DFT results

Formula & Symmetry & Method & Mean atomic volume [Å³ per atom] \\
\hline
defect chalcopyrite mercury gallium telluride & I-4, tetragonal & r2SCAN+rVV10 & 31.8 \\
BaSrCu2O4 & P4/mmm, tetragonal & r2SCAN & 14.1 \\
BiGeSe & C2/m, monoclinic & r2SCAN+rVV10 & 29.6 \\
TiRu3Be8 & P3m1, trigonal & r2SCAN & 9.7 \\
Au2ZnGa2 & P-3m1, trigonal & r2SCAN & 17.8 \\
In2Te2Se & R-3m, rhombohedral & r2SCAN+rVV10 & 29.3 \\
Rh4In3Al & P4/mmm & r2SCAN & 15.7 \\
YCuSn2 & P2_1/m, monoclinic & r2SCAN & 22.9 \\
Cs2Ba2O3 & R-3m, rhombohedral & r2SCAN & 26.3 \\
Ti4SiN3 & P63/mmc & r2SCAN & 10.9 \\
Rb6O2Te & Fm-3m, cubic & r2SCAN & 38.5 \\
Sr4CaCl10 & I4/m, tetragonal & r2SCAN+rVV10 & 27.3 \\